LC-ωPBE gives MgCdZn₄Te₆ (Cm) a calculated lowest direct bandgap of 6.721 eV. TPSS predicts that K₂HgTiSe₄ (I4̄2m) has a calculated lowest direct bandgap of 1.776 eV. vdW-DF-cx predicts that černýite (CCdTS) (-1% [100] uniaxial strain) (remark: doubtful: the gap is so narrow that the bands may be crossed or inverted) has a calculated lowest direct bandgap of 0.021 eV. In experiments on unstrained Cu2CdSnS4 (tetragonal, I-42m), the band gap is 1.38 eV. B1WC predicts that SnGeAs₄Te₈ (C2/m) (remark: doubtful) has a calculated lowest direct bandgap of 0.629 eV. DD-r2SCANH predicts that C₄H₃N₃ (Pc) (+4.5% [001] uniaxial strain) has a calculated lowest direct bandgap of 7.588 eV. r²SCAN gives sphalerite-type cadmium(II) selenide a calculated lowest direct bandgap of 1.024 eV. In the lab, it shows a band gap of 1.7 eV (zincblende, 300 K). r²SCAN predicts that PbSnS2 (Amm2) (+2% biaxial strain in the (001) plane) (remark: doubtful: the k-points may have missed a band edge, or a crossing of bands) has a calculated lowest direct bandgap of 1.477 eV. PBEsol+D3(BJ) predicts that In₃AlP₃As (Pm) (with the lattice vectors of In₃AlP₃Sb) has a calculated lowest direct bandgap of 0.319 eV. HSE gives lead(II) oxalate (C2/c) (+1.6% (010) biaxial strain, out-of-plane dimension fixed) a calculated lowest direct bandgap of 4.380 eV. PBE0 predicts that RbCuGeF6 (P312) has a calculated lowest direct bandgap of 3.855 eV. HSE06+D3(BJ) predicts that C8H7BrO2 (P-1) has a calculated lowest direct bandgap of 3.503 eV. HSE06+D3 gives C16H4F6N2S2 (P-1) a calculated lowest direct bandgap of 3.166 eV.